DFT results

PBEsol gives S substituting for O (site 2 of 3) in clinopyroxene MgGeO3 (space group C2/c) (1 in 24) an energy of substitution of 3.53 eV.
r2SCAN predicts that a neutral Co-on-Sc antisite in ScNbCo2Sb2 (space group Pmn21) (24-atom cell) has a calculated largest spacing between adjacent energy levels near the Fermi level of 0.374 eV and a calculated gap between the highest occupied and lowest unoccupied levels of 0.374 eV.
rev-vdW-DF2 predicts that Au substituting for Ge in GeClBr (space group Pmn21) (1 in 8) has an energy of substitution of 2.00 eV.
PBEsol predicts that Zr<sub>3</sub>Te (space group P4/mmm) has a near-Fermi-level density of states (DOS, window half-width ≈ 0.2 eV) of 0.824 states/eV per atom, an average v<sub>F</sub> of 3.466 10⁵ m/s, an arithmetic mean of the Voigt and Reuss shear moduli of 55.76 GPa, a Hill-averaged Young's modulus of 143.0 GPa, a C<sub>11</sub> of 166.8 GPa and a C<sub>12</sub> of 103.4 GPa.
PET-OMat-S (machine-learned potential) predicts that the (10-10) PrAgPb surface (space group P6<sub>3</sub>mc) (8.4 Å thick film) (remark: not the ground state) has a surface formation energy of 0.95 J m-2.
HSE06 predicts that the (001) Ta<sub>5</sub>Ru<sub>6</sub>Pt surface (space group Immm) (12.7 Å thick film) (remark: doubtful: it includes the strain energy of another functional's geometry) has a surface formation energy of 3.04 J m-2.
r2SCAN gives a (001)-oriented film of Sr<sub>3</sub>AgIn (~11 Å thick ({110} of the parent tetragonal lattice), outermost In replaced by Sn) a workfunction of 2.96 eV.
HSE06 gives the (100) Sc<sub>2</sub>Te surface (space group C2/m) (22.5 Å thick film) a near-Fermi-level density of states (DOS, window half-width ≈ 0.2 eV) of 0.515 states/eV per atom.